DFT results

bare TiN(100) slab, tricarbonyl(1,3-cyclohexadiene)ruthenium adsorbed on a full inhibitor layer of aniline (bound by aniline → C6H6N* + ½ H2; 4.5 per nm²), less one molecule per cell,, 1.78 nm² supercell
functional: rev-vdW-DF2//r2SCAN+rVV10
remark: not checked against measurements
molecular adsorption energy (negative if bound): -0.50 eV

Cu(110) (clean surface), reaction [C6H5N]H* + Hf(NMe2)4 → [C6H5N]Hf(NMe2)3* + HNMe2 (Hf(NMe2)4 = tetrakis(dimethylamido)hafnium) at a full inhibitor layer of aniline (bound by aniline → C6H6N* + ½ H2; 3.7 per nm²), less one molecule per cell,, 1.08 nm² supercell
functional: r2SCAN+rVV10
Bader charge of the reacting H atom at the transition state: 0.49 e
Bader charge of the reacting Hf atom at the transition state: 2.38 e